First-principles data

| formula | space group | case | method | remark | midgap formation energy [eV] |
|---|---|---|---|---|---|
| orthorhombic CsAsSe2 | #61 | cesium self-interstitial, at the chemical potential limit most favorable to the defect | r2SCAN+rVV10 with HSE06 band edges | further charges may be stable | 2.41 |
| monoclinic AgZnInTe3 | #8 | zinc monovacancy, at the chemical potential limit most favorable to the defect | r2SCAN+rVV10 with HSE06 band edges | further charges may be stable | 0.34 |
| orthorhombic Sc2TeS2 | #71 | tellurium self-interstitial, at the chemical potential limit most favorable to the defect | r2SCAN+rVV10 with HSE06 band edges | - | 0.45 |
| monoclinic RbZn(HSeO3)2Cl | #13 | oxygen monovacancy, 4g (0.03, 0.22, 0.93), in the defect's most favourable growth limit | r2SCAN with HSE06 band edges | further charges may be stable | 1.57 |